Calculated properties

r²SCAN with HSE06 band edges run on zinc blende ZnSe [F-43m], platinum substituting for zinc, in the growth that favours it most, with chemical potentials relative to the elements of -0.21 eV for Pt and -1.12 eV for Zn (remark: not checked against measurements) finished: E_form at the VBM (q = +2) = 1.37 eV, E_form at the VBM (q = +1) = 1.33 eV, E_form at the VBM (q = 0) = 1.99 eV, E_form at the VBM (q = -1) = 3.69 eV, E_form at the VBM (q = -2) = 5.87 eV, E_form (EF at midgap) = 1.99 eV
r²SCAN with HSE06 band edges run on zircon (ZrSiO4), interstitial cobalt, in the growth that favours it most, with chemical potentials relative to the elements of 0 eV for Co (remark: a lower state may be missing; not checked against measurements) finished: E_form at the VBM (q = +2) = -3.44 eV, E_form at the VBM (q = +1) = -0.65 eV, E_form at the VBM (q = 0) = 4.55 eV, E_form at the VBM (q = -1) = 10.01 eV, E_form at the VBM (q = -2) = 16.16 eV, E_form at the VBM (q = -3) = 22.27 eV
r²SCAN with HSE06 band edges run on cubic lanthanum sesquioxide, tantalum substituting for lanthanum, on the 24d site with 6 O neighbours at a mean 2.45 Å, in the growth that favours it most, with chemical potentials relative to the elements of 0 eV for Ta and -1.67 eV for La (remark: a lower state may be missing; not checked against measurements) finished: E_form at the VBM (q = +2) = -6.20 eV, E_form (EF at midgap) = -1.28 eV
r²SCAN+rVV10 with HSE06 band edges run on alpha-germanium(II) selenide, lead substituting for germanium, in the growth that favours it most, with chemical potentials relative to the elements of -0.95 eV for Pb and 0 eV for Ge (remark: not checked against measurements) finished: E_form at the VBM (q = 0) = 0.21 eV, E_form (EF at midgap) = 0.21 eV